Calculated properties

the gas-phase reaction Mg(OEt)2 + NH3 → Mg(NH2)(OEt) + EtOH by transition-state theory on ωB97M(2)//PBE0-D3(BJ) (remark: not checked against measurements; the saddle lies below the separated products; the reactants first form a complex; the barrier from the reactants' complex may be much higher) → log10 of the rate per molecule in s⁻¹ under 100 Pa of the co-reactant (200 °C) 2.3, log10 of the rate per molecule in s⁻¹ under 100 Pa of the co-reactant (300 °C) 3.4, log10 of the rate per molecule in s⁻¹ under 100 Pa of the co-reactant (400 °C) 4.2
amorphous silicon oxyfluoride (SiOF) whose F atomic fraction is 7% (represented by Si36F8O68), one Ar atom, at the migration bottleneck of one glass model, inside a ring with 11 Si and 11 O members, centred 2.1 Å from the nearest atom before gas insertion, tightest contact 2.78 Å from guest Ar to host O by r2SCAN+rVV10 (remark: the glass is a bond-switching model) → length of the hop over the barrier 8.4 Å, largest net move of an atom of the glass in the hop over the barrier 0.1 Å, barrier of that single hop from its shallower side (at coarser settings) 0.82 eV, barrier of that single hop from its deeper side (at coarser settings) 0.93 eV
monolayer MoS2, after replacing 8.6 S per nm² by F, 1.40 nm² cell by r2SCAN+rVV10 (remark: a rebuilt layer, which a real surface needn't reach; from a provisional projection) → mean ICOHP of the intact back bonds to S before the modification (surface Mo bonded to 2 F of the added atoms) -3.46 eV, mean ICOHP of the intact back bonds to S after the modification (surface Mo bonded to 2 F of the added atoms) -3.54 eV
the gas-phase reaction Ag(MeCp) → Ag + MeCp by r2SCAN-D4//PBE0-D3(BJ) (remark: not checked against measurements) → bond dissociation enthalpy at 298 K 136.3 kJ/mol